With DFT-r2SCAN, we obtain for V4SiC2 (space group Cmcm) a net spin moment of 0.0 Bohr magnetons per atom.
With DFT-r2SCAN, we obtain for Fe2Co3Si (space group Cmmm) a net spin moment of 1.8 Bohr magnetons per atom.
Calculations on pyrophanite (MnTiO3) (space group R-3) with DFT-HSE06 yield a net spin moment of 0.0 Bohr magnetons per atom.
With r2SCAN+rVV10, we obtain for BeCdGe2As4 (space group I-4) a net spin moment of 0.0 Bohr magnetons per atom.
With r2SCANh, we obtain for arsenopyrite iron arsenic sulfide a net spin moment of 0.0 Bohr magnetons per atom.
With r2SCAN+rVV10, we obtain for Sc3InS6 (space group R3) a net spin moment of 0.0 Bohr magnetons per atom.
Calculations on Tl3BS3 (space group P2_1/m) with r2SCAN+rVV10 yield a net spin moment of 0.0 Bohr magnetons per atom.
With DFT-r2SCAN, we obtain for TcRh3 (space group P6_3/mmc) a net spin moment of 0.0 Bohr magnetons per atom.
Calculations on CaNi4As3 (space group P4/mmm) with DFT-r2SCAN yield a net spin moment of 0.0 Bohr magnetons per atom.
Calculations on BaPd2In (space group Pnma) with DFT-r2SCAN yield a net spin moment of 0.0 Bohr magnetons per atom.
Calculations on LuWO4 (space group P2/c) with r2SCAN+U yield a net spin moment of 0.0 Bohr magnetons per atom.
With DFT-r2SCAN, we obtain for RbNi2In9 (space group P6/mmm) a net spin moment of 0.0 Bohr magnetons per atom.